{"compound": "MgBi4O8", "space_group": "P-1", "method": "PBEsol", "mean electron mass [electron masses]": 0.60}
{"compound": "MgHgTe2", "space_group": "Pmn21", "method": "r2SCAN", "mean electron mass [electron masses]": 0.11}